Computed values

At the PET-OMat-S (machine-learned potential) level, CoNiVSi3 (I212121, orthorhombic) shows a polycrystalline shear wave velocity of 3.726 km s⁻¹ and a Θ_D (elastic) of 523.5 K.

According to r2SCAN, Ga2Al2As3Bi (Cmm2, orthorhombic) has a polycrystalline shear wave velocity of 2.729 km s⁻¹ and a Θ_D (elastic) of 308.8 K.

According to PBEsol, Mg2Cd2Zn2Te5S (C2) has a polycrystalline shear wave velocity of 1.790 km s⁻¹ and a Θ_D (elastic) of 193.0 K.

According to PET-MAD-S 1.6 (machine-learned potential), Cs2CaI3Cl (Immm, orthorhombic) has a polycrystalline shear wave velocity of 1.324 km s⁻¹ and a Θ_D (elastic) of 122.3 K.

At the PET-OMAD-S (machine-learned potential) level, ordered SrPdSb0.75As0.25 (Imm2, orthorhombic) shows a polycrystalline shear wave velocity of 1.770 km s⁻¹ and a Θ_D (elastic) of 200.5 K.

At the MACE-MPA-0 (machine-learned potential) level, ordered ReSTe0.25Se0.75 (R3m, rhombohedral) shows a polycrystalline shear wave velocity of 2.366 km s⁻¹ and a Θ_D (elastic) of 289.6 K.

According to PBEsol, CsRbAgSb (P21/m, monoclinic) has a polycrystalline shear wave velocity of 1.219 km s⁻¹ and a Θ_D (elastic) of 120.4 K.

At the PBEsol level, BaSrZnAs2 (Cmc21, orthorhombic) shows a polycrystalline shear wave velocity of 2.229 km s⁻¹ and a Θ_D (elastic) of 243.2 K.

At the PBEsol level, K2Cd2OSe2 (C2/m, monoclinic) shows a polycrystalline shear wave velocity of 1.709 km s⁻¹ and a Θ_D (elastic) of 194.6 K.

According to PBEsol, PdPt3As8 (R-3, rhombohedral) has a polycrystalline shear wave velocity of 2.897 km s⁻¹ and a Θ_D (elastic) of 366.9 K.

According to PBEsol, V2Pd5Pt (I4/mmm, tetragonal) (remark: not the ground state) has a polycrystalline shear wave velocity of 2.883 km s⁻¹ and a Θ_D (elastic) of 396.3 K.

According to PET-MAD-S 1.6 (machine-learned potential), ordered Sn0.5Ge0.5Te1.75Se0.25 (P1, triclinic) has a polycrystalline shear wave velocity of 1.307 km s⁻¹ and a Θ_D (elastic) of 132.0 K.

At the PBEsol level, CdAl2SeTe3 (P1, triclinic) shows a polycrystalline shear wave velocity of 1.882 km s⁻¹ and a Θ_D (elastic) of 200.3 K.

At the PBEsol level, ordered In0.6Al0.4P0.4As0.6 (R3m, rhombohedral) shows a polycrystalline shear wave velocity of 2.680 km s⁻¹ and a Θ_D (elastic) of 304.9 K.

At the PET-OMat-S (machine-learned potential) level, Mg3HgRhNi (C2, monoclinic) shows a polycrystalline shear wave velocity of 1.994 km s⁻¹ and a Θ_D (elastic) of 251.2 K.

At the PBEsol level, ordered In0.25Ga0.25Al0.5Sb (I-4, tetragonal) shows a polycrystalline shear wave velocity of 2.336 km s⁻¹ and a Θ_D (elastic) of 248.4 K.

At the PBEsol level, ordered AlAs0.2Sb0.8 (I-4m2, tetragonal) shows a polycrystalline shear wave velocity of 2.706 km s⁻¹ and a Θ_D (elastic) of 295.4 K.

At the PBEsol level, ordered Rb0.5K0.5AuSe0.5S0.5 (Amm2, orthorhombic) shows a polycrystalline shear wave velocity of 1.068 km s⁻¹ and a Θ_D (elastic) of 114.8 K.

According to PBEsol, YNbO4 (P2/c) has a polycrystalline shear wave velocity of 3.505 km s⁻¹ and a Θ_D (elastic) of 509.5 K.

At the PBEsol level, CdPbSnS3 (Pmn21) shows a polycrystalline shear wave velocity of 1.773 km s⁻¹, a Θ_D (elastic) of 207.3 K and a hole effective mass (harmonic mean over directions) of 0.348 mₑ.

According to PBEsol, Cs2RbBi3Te2SSe3 (P1, triclinic) has a polycrystalline shear wave velocity of 1.649 km s⁻¹ and a Θ_D (elastic) of 168.5 K.

At the PBEsol level, ordered Cd0.5Hg0.25Zn0.25S (Pmm2, orthorhombic) shows a polycrystalline shear wave velocity of 1.917 km s⁻¹ and a Θ_D (elastic) of 224.7 K.

According to PBEsol, Ca6Cu2AuBi3 (Immm) has a polycrystalline shear wave velocity of 2.016 km s⁻¹ and a Θ_D (elastic) of 225.6 K.

At the PBEsol level, Cs4AuCuAs2 (C2/m) shows a polycrystalline shear wave velocity of 1.008 km s⁻¹ and a Θ_D (elastic) of 104.3 K.

According to MACE-MPA-0 (machine-learned potential), MnFeNi4Cu2N2 (I4/mmm, tetragonal) (remark: not the ground state) has a polycrystalline shear wave velocity of 3.191 km s⁻¹ and a Θ_D (elastic) of 480.1 K.

At the SevenNet-l3i5 (machine-learned potential) level, Rb2CuAuO4 (Amm2, orthorhombic) shows a polycrystalline shear wave velocity of 1.692 km s⁻¹ and a Θ_D (elastic) of 202.3 K.

According to PET-OMAD-S (machine-learned potential), Ge (P43212, tetragonal) has a polycrystalline shear wave velocity of 2.429 km s⁻¹ and a Θ_D (elastic) of 294.2 K. When Ge (cubic, Fd-3m) is measured, the transverse speed of sound is 3.207 km/s (0 K). When Ge (phase not stated) is measured, the Debye temperature is 374 K (low-temperature value).

According to PBEsol, InGa5P4As2 (P3m1, trigonal) has a polycrystalline shear wave velocity of 3.075 km s⁻¹ and a Θ_D (elastic) of 364.1 K.

At the r2SCAN level, Cu2AlInSe4 (I-4) shows a polycrystalline shear wave velocity of 2.252 km s⁻¹ and a Θ_D (elastic) of 263.9 K.

According to PBEsol, Nb4TaTi3Si4 (C2/m, monoclinic) has a polycrystalline shear wave velocity of 3.426 km s⁻¹ and a Θ_D (elastic) of 455.6 K.

According to r2SCAN+D3(BJ), Eu4AgAs (Cmmm, orthorhombic) has a polycrystalline shear wave velocity of 1.595 km s⁻¹ and a Θ_D (elastic) of 168.8 K.

At the HSE06 level, Rb2PdSeS (C2/m, monoclinic) shows a polycrystalline shear wave velocity of 1.818 km s⁻¹ and a Θ_D (elastic) of 198.3 K.